Calculated properties

With SCAN, we obtain for Mg6Se4TeS [Cm] (remark: doubtful: it includes the strain energy of another functional's geometry) an energy of mixing from Mg3Se2Te and Mg3Se2S in the P3m1 structure of 2.497 meV/atom.